Simulation summary

According to HSE06 hybrid DFT, monoclinic ScHO (P21/c, no. 14) has a computed smallest valence-to-conduction band separation at the same k-point of 4.79 eV, a theoretical density of 3.10 g/cm3 and a signed distance to the hull of all other phases (positive above) of 51 meV atom⁻¹. According to HSEsol, rhombohedral AgTaO3 (silver tantalate) (R-3c, no. 167) has a computed smallest valence-to-conduction band separation at the same k-point of 3.42 eV, a theoretical density of 9.47 g/cm3 and a signed distance to the hull of all other phases (positive above) of 4 meV atom⁻¹. In the lab, AgTaO3 (perovskite type) shows a density of 9.244 g/cm³ (X-ray cell volume). According to r2SCANh, monoclinic AlRe3O12 (aluminum perrhenate) (C2/c, no. 15) has a computed smallest valence-to-conduction band separation at the same k-point of 5.38 eV, a theoretical density of 4.45 g/cm3 and a signed distance to the hull of all other phases (positive above) of 26 meV atom⁻¹. According to HSE06 hybrid DFT, SrAlGeO3(BO3) (R-3) has a computed smallest valence-to-conduction band separation at the same k-point of 5.70 eV.